At the DFT (PBEsol) level, ZrHfO$_4$ in Pnc2 shows a formation energy from the elements of -3.56 eV atom⁻¹.
According to r2SCAN meta-GGA, Lu4IrAuAg2 in R-3m (remark: doubtful: it includes the strain energy of another functional's geometry) has a formation energy from the elements of -0.73 eV atom⁻¹.
At the r2SCAN meta-GGA level, InB3N4 in Imm2 (remark: doubtful: it includes the strain energy of another functional's geometry) shows a formation energy from the elements of -0.15 eV atom⁻¹.
According to DFT (PBEsol), Sc2TaNbO8 in I-4 has a formation energy from the elements of -3.17 eV atom⁻¹.
According to MACE-MPA-0 (machine-learned potential), ditantalum pentoxide (Ta$_2$O$_5$) in Cmmm (started as P2/m) has a formation energy from the elements of -3.04 eV atom⁻¹. In experiments on Ta2O5 (β, orthorhombic), the formation enthalpy is -2047.3 kJ/mol.
At the PBE+D3(BJ) level, tantalum(IV) selenide (TaSe$_2$) in P6$_3$/mmc shows a formation energy from the elements of -0.81 eV atom⁻¹.
According to DFT (PBE), hexagonal FeGe in P6/mmm (spins ferromagnetic) (remark: doubtful: it includes the strain energy of another functional's geometry) has a formation energy from the elements of -0.11 eV atom⁻¹.
According to DFT (PBEsol), Hf$_2$TiVO$_8$ in C2/m has a formation energy from the elements of -3.15 eV atom⁻¹.
At the MACE-MPA-0 (machine-learned potential) level, CsInHf$_2$O$_6$ in P4/mmm shows a formation energy from the elements of -2.58 eV atom⁻¹.
At the DFT-LDA level, TaMoSe$_4$ in P$\bar{6}$m2 (remark: doubtful: it includes the strain energy of another functional's geometry) shows a formation energy from the elements of -0.77 eV atom⁻¹.
At the MACE-MPA-0 (machine-learned potential) level, TaVN$_2$ in Pmm2 shows a formation energy from the elements of -0.96 eV atom⁻¹.
At the optB88-vdW level, ScMnCo in Amm2 (remark: doubtful: it includes the strain energy of another functional's geometry) shows a formation energy from the elements of -0.33 eV atom⁻¹.
At the rev-vdW-DF2 level, Nb2TiPdSi4 in Pm shows a formation energy from the elements of -0.46 eV atom⁻¹.
At the DFT (PBE) level, NbVCo in Amm2 shows a formation energy from the elements of -0.17 eV atom⁻¹.
At the SevenNet-0 (machine-learned potential) level, lanthanum ditelluride (LaTe$_2$) in P6$_3$/mmc (remark: doubtful: it includes the strain energy of another functional's geometry) shows a formation energy from the elements of -1.20 eV atom⁻¹.
At the DFT (PBEsol) level, Sb$_3$Fe$_2$AlO$_9$ in Cmmm shows a formation energy from the elements of -1.34 eV atom⁻¹.
At the DFT (PBEsol) level, VPt$_2$Se$_4$Te$_2$ in C2/m shows a formation energy from the elements of -0.37 eV atom⁻¹.
At the DFT (PBEsol) level, Hf2TaNbC4 in Imma (Imma order with 62% unlike pairs) (remark: doubtful: it includes the strain energy of another functional's geometry) shows a formation energy from the elements of -0.90 eV atom⁻¹.
According to LAK, HfNbCN in P3m1 (remark: doubtful: it includes the strain energy of another functional's geometry) has a formation energy from the elements of -1.06 eV atom⁻¹.
At the PET-OMAD-S (machine-learned potential) level, LuNbSi$_2$ in Pmc2$_1$ shows a formation energy from the elements of -0.70 eV atom⁻¹.
At the DFT-LDA level, BaTaS$_3$ in P6$_3$/mmc shows a formation energy from the elements of -1.68 eV atom⁻¹.
At the DFT (PBEsol) level, GaBiAl2O6 in Pm shows a formation energy from the elements of -2.23 eV atom⁻¹.
At the DFT (PBEsol) level, MgCoO$_3$ in Pm$\bar{3}$m shows a formation energy from the elements of -1.26 eV atom⁻¹.
At the PET-MAD-S 1.6 (machine-learned potential) level, a nanosheet of W$_2$SeTe$_3$ shows a formation energy from the elements of -0.19 eV atom⁻¹.
According to BLYP, Sn$_2$GeSiO$_8$ in Pmmm has a formation energy from the elements of -1.53 eV atom⁻¹.
According to DFT (PBE), PtNi3SiGe3 in Pm (remark: doubtful: it includes the strain energy of another functional's geometry) has a formation energy from the elements of -0.37 eV atom⁻¹.
According to PET-OMAD-S (machine-learned potential), PbMgCdSn2S5 in I4mm has a formation energy from the elements of -0.66 eV atom⁻¹.
At the PBE+U level, BaTbMn$_2$O$_5$ in P4/nmm shows a formation energy from the elements of -2.82 eV atom⁻¹.
At the vdW-DF2 level, Al4PAs2Sb in Amm2 shows a formation energy from the elements of -0.62 eV atom⁻¹.
According to MACE-MPA-0 (machine-learned potential), a nanosheet of Bi$_2$As$_4$Se$_6$Te$_3$ has a formation energy from the elements of -0.14 eV atom⁻¹.
According to PET-OMat-S+D3(BJ) (machine-learned potential), YGaN$_2$ in I4$_1$/amd has a formation energy from the elements of -0.97 eV atom⁻¹.
According to SevenNet-0 (machine-learned potential), SiSnO4 in Pmn21 has a formation energy from the elements of -2.03 eV atom⁻¹.